Calculated properties

We ran hybrid DFT (HSE06) on the K(Ga) defect in wurtzite gallium nitride (space group P63mc, #186) (total magnetization (μB): 1 for q = +1, 2 for q = 0) (remark: the spin is unsure; may be a broken-symmetry spin state) and found that its transition level above valence band (+1/0) is 0.74 eV and its transition level below conduction band (+1/0) is 2.48 eV.
When the Cd(Si) defect in beta-silicon nitride (total magnetization (μB): 2 for q = 0, 1 for q = -1) is calculated with HISS (remark: the spin is unsure; this method missed its lab check), the transition level above valence band (0/-1) is 1.12 eV and the transition level below conduction band (0/-1) is 5.50 eV.
We ran hybrid DFT (HSE06) on the Zn(Si) defect in hafnon (hafnium silicate) (remark: the host's gap may be too narrow) and found that its transition level above valence band (-1/-2) is 1.63 eV and its transition level below conduction band (-1/-2) is 5.59 eV.
We ran r2SCAN+rVV10+SOC on S-substitutional P in freestanding ML 2H-WS2 (remark: a carrier spreads over the cell; such values missed their lab check) and found that its transition level above valence band (0/-1) is 0.38 eV, its transition level below conduction band (0/-1) is 1.33 eV and its transition level relative to the vacuum level (0/-1) is -5.34 eV.
When Al(Hf)–H(i) in monoclinic hafnium oxide (overall spin moment 1 μB when the defect charge is -1, 0 μB when it is -2, metastable arrangement when it is -1) is calculated with hybrid DFT (HSE06) (remark: one charge is never the lowest (negative U); it has rearranged away from the named sites), the transition level above valence band (-1/-2) is 2.73 eV and the transition level below conduction band (-1/-2) is 2.99 eV.
We ran DFT (r2SCAN) on the Se(O) defect in α-quartz silica (space group P3221, #154) (most stable geometry for each charge state) (remark: not checked against measurements) and found that its transition level above valence band (+1/0) is 1.30 eV, its pressure coefficient of the transition level's height above the valence band (+1/0) is 63 meV/GPa and its pressure coefficient of the transition level's depth below the conduction band (+1/0) is 30 meV/GPa.
When the Va(N) defect in disilicon dinitride oxide (space group Cmc21, #36) (total magnetization (μB): 0 for q = +1, 1 for q = 0) is calculated with DD-r2SCAN (remark: the same atoms are lower as another defect), the transition level above valence band (+1/0) is 3.82 eV and the transition level below conduction band (+1/0) is 4.23 eV.
We ran hybrid DFT (HSE06) on substitutional N at the O site in a-InGaZnO with In:Ga:Zn = 2:1:3 (on a fourfold-coordinated O site with Zn (1.98, 2.02 Å) and In (2.07, 2.23 Å) neighbors in the defect-free host) (remark: a learned potential made the glass; not checked against measurements, and a related check on crystals missed; one site in one model) and found that its transition level above valence band (+1/-1) is 1.32 eV.
We ran HISS on Ga on Si's site next to Pt on Si's site in diamond cubic Si (space group Fd-3m) (net spin 1 μB at charge 0 and 0 μB at charge -1) (remark: the spin is unsure; this method missed its lab check) and found that its transition level above valence band (0/-1) is 0.91 eV and its transition level below conduction band (0/-1) is 0.51 eV.
We ran HISS on the Ni(C) defect in diamond (carbon) (total magnetization (μB): 0 for q = +2, 1 for q = +1) (remark: this method missed its lab check) and found that its transition level above valence band (+2/+1) is 0.32 eV and its transition level below conduction band (+2/+1) is 5.69 eV.
We ran r2SCAN with HSE06 band edges + a polaron self-interaction correction on La on Sc's site in ScAl7N8 (space group Cm) (an ordered alloy) (remark: less sure for a partly filled d or f shell; the host's gap may be too narrow) and found that its transition level above valence band (+1/0) is 1.25 eV and its transition level below conduction band (+1/0) is 4.10 eV.
We ran hybrid DFT (HSE06) on the Si(Se) defect in alpha-arsenic triselenide (4e site, 2-fold As coordination, ⟨d⟩ = 2.43 Å) (remark: a charge may not be stable) and found that its transition level above valence band (-1/-2) is 1.24 eV and its transition level below conduction band (-1/-2) is 0.82 eV.